DFT results

| formula | symmetry | case | functional | remark | result |
|---|---|---|---|---|---|
| TiHfSi | P4/nmm | - | DFT-HSE06 | doubtful: it includes the strain energy of another functional's geometry | ΔHf -0.78 eV per atom |
| TiPtCuAl | F-43m | (110) surface, 8.6 Å film | r2SCAN+SOC | - | electron work function 4.42 eV |
| Bi4Ni | P4/nbm | - | DFT-PBEsol | - | lowest optical-branch frequency at the BZ center (negative for an imaginary mode) 28.62 cm⁻¹ |
| SiSb2Te4 | R-3m | two-dimensional structure, 2 ML | rev-vdW-DF2 | doubtful: the gap is so narrow that the bands may be inverted | orientationally averaged effective hole mass (harmonic average) 0.184 m₀ |
| ZrOTe | P4/nmm | I_Te defect, substitution level 1/8 | r2SCAN+D3(BJ) | doubtful | net spin magnetisation per cell 0.110 μB; maximum local spin moment 0.017 μB |
| Ga7PAs2Sb4 | Imm2 | S_As defect (site 2 of 2), substitution level 1/4 | DFT-HSE06 | - | theoretical largest gap near EF 0.492 eV; theoretical energy gap between occupied and unoccupied states 0.000 eV |
| Sn5PbSe6 | C2/m | (010) surface plane, 6.3 Å thick | DFT-HSE06 | - | electron work function 4.44 eV |
| Sc3RuAg2 | - | (110) film, about 9 Å thick (on the ordered crystal's own axes), with Cd for the outermost Ag | DFT-r2SCAN | - | electron work function 4.02 eV |
| RuRh2 | I4/mmm | - | HISS | - | theoretical band gap 0.00 eV |
| Al3AgNi | R3m | (11-20) surface plane, 5.7 Å thick | DFT-HSE06 | doubtful: it includes the strain energy of another functional's geometry | surface formation energy 1.12 J/m² |
| In4AgMg5 | P4/mmm | - | DFT-HSE06 | doubtful: it includes the strain energy of another functional's geometry | ΔHf -0.14 eV per atom |
| Al5Ag | P3m1 | Cd_Al defect (site 6 of 10), substitution level 1/40 | LAK | doubtful: it includes the strain energy of another functional's geometry | substitution energy 1.03 eV |
| AlB3PAs3 | Pm | - | DFT-r2SCAN | - | a-axis length 5.791 Å; lattice parameter b 3.460 Å; c 6.135 Å; density 4.257 g/cm^3; nearest-neighbor distance averaged over all atoms 2.102 Å; mean As–neighbor distance (4 nearest neighbors) 2.187 Å |
| TlRuF6 | R-3m | (11-20) surface plane, 3.8 Å thick | DFT (LDA) | - | CBM depth below vacuum 6.64 eV |
| BaSi4O9 | P-6c2 | Be substituting for Si (4-fold site), 1 in 8 | DFT-PBEsol | - | net spin magnetisation per cell 1.97 μB; maximum local spin moment 0.435 μB |
| Ge6SSe4Te | P1 | - | DFT-PBEsol | - | theoretical energy gap between occupied and unoccupied states 0.171 eV |
| Sc2C | P-3m1 | Zr_Sc defect, substitution level 1/18 | DFT-PBEsol | - | density of states within about 0.4 eV of the Fermi energy 0.835 states/eV per atom |
| WNbSi2C4 | P3m1 | - | DFT-HSE06 | - | density of states within about 0.4 eV of the Fermi energy 0.245 states/eV per atom |
| BaPd2Al5 | Immm | - | BEEF-vdW | - | density of states within about 0.2 eV of the Fermi energy 0.336 states/eV per atom |
| Al8V4Sc | I4/mmm | Zn_Al defect (10-fold site), substitution level 1/16 | DFT-r2SCAN | - | a-axis length 8.964 Å; c 5.195 Å; doped-site bond distance d_avg, averaged over the 10 nearest neighbours 2.735 Å; change in cell volume per atom -0.150 % |
| Ni2Co3Si5 | P4/mmm | (110) surface plane, 3.9 Å thick | DFT-HSE06 | - | theoretical band gap 0.00 eV |
| InNi6Sb | P4/mmm | - | DFT-r2SCAN | - | a-axis length 3.689 Å; c 7.377 Å |
| Ag3SF2 | Immm | - | PET-MAD-S 1.6 (machine-learned potential) | - | volume per atom 15.9 Å^3/atom |
| Ge2Bi2STe4 | R3m | V_Te× defect (next to 3 Ge), 36-atom cell, chemical potentials of the pure elements | DFT (LDA) | doubtful: it includes the strain energy of another functional's geometry | defect formation energy 2.51 eV |
| ScZr2ZnN | P4/mmm | neutral O interstitial, 30-atom cell | TM | - | density of states within about 0.4 eV of the Fermi energy 0.530 states/eV per atom |
| Mn3Co5Ni2 | P4/mmm | - | MEAM (force field) | not the ground state | volume per atom 11.4 Å^3/atom |
| Al5Mo | P6_322 | Ge_Al defect (site 2 of 3), substitution level 1/30 | DFT-r2SCAN | - | density of states within about 0.4 eV of the Fermi energy 0.193 states/eV per atom |
| Bi2SSe2 | R3m | sheet, 2 layers | HSE06+D3 | doubtful | CBM depth below vacuum 5.53 eV |
| Ca6SeTe4S | C2/m | - | DFT-r2SCAN | doubtful | conduction-band effective mass 0.39 m₀ |
| SnMn2S6 | C2/m | two-dimensional structure, 1 layer thick | rVV10 | - | maximum local spin moment 2.879 μB |
| Sc3NiCu2 | Cmmm | neutral Sc-on-Ni antisite, 24-atom cell | r2SCAN+rVV10 | - | density of states within about 0.4 eV of the Fermi energy 0.725 states/eV per atom |
| SnGeO3 | P2_1/c | two-dimensional structure, 1 layer thick | HSEsol+SOC | - | conduction-band effective mass 0.65 m₀ |